First-principles data

- Ca3ScNP2 in Immm: PBEsol (remark: doubtful: the gap is so narrow that the bands may be inverted) conduction-band effective mass 0.20 m_e
- In2GeF4 in #139: r2SCAN+rVV10 conduction-band effective mass 0.24 m_e
- Rb2GeBr2I2 in #139: LDA (VWN) conduction-band effective mass 0.19 m_e
- ZrPt2Se6 in C2/m, -1.2% biaxial strain in the (001) plane: HSE06+D3 (remark: doubtful) conduction-band effective mass 0.54 m_e
- ordered In0.25Al0.75As0.25Sb0.75 in #156: r2SCAN conduction-band effective mass 0.09 m_e
- Ga2Te5 (digallium pentatelluride) in #15: rVV10 conduction-band effective mass 0.31 m_e
- In5AlP6 in #6, under biaxial strain of +1.5% in the (010) plane: HSE06 conduction-band effective mass 0.10 m_e
- AgBC4N4 (silver tetracyanoborate) in #215, pressurized to 1.5 GPa: HSE06 conduction-band effective mass 2.44 m_e
- Sc2BiSbS6 in #8: r2SCAN+rVV10+SOC conduction-band effective mass 0.88 m_e
- AgGaSe2O8 in #12, +3.6% [001] uniaxial strain, lateral dimensions fixed: LDA conduction-band effective mass 0.41 m_e
- Na5PO4Te in #129: PBEsol conduction-band effective mass 0.36 m_e
- Kr (krypton) in #229: SCAN conduction-band effective mass 0.53 m_e [expt.: Kr (solid, Fm-3m): electron mass 0.5 m_e (from Wannier series of methyl iodide impurity, impurity absorption spectra)]
- GeS2 (germanium disulphide) in #14, at the lattice parameters of SiS2: PBEsol conduction-band effective mass 0.85 m_e
- BiSe2 (bismuth diselenide) in #2: rVV10 (remark: doubtful) conduction-band effective mass 0.13 m_e
- ZnSnSSe in #186: GLLB-SC conduction-band effective mass 0.46 m_e
- Sr3GeO in #62, under biaxial strain of +0.75% in the (001) plane: r2SCAN conduction-band effective mass 0.20 m_e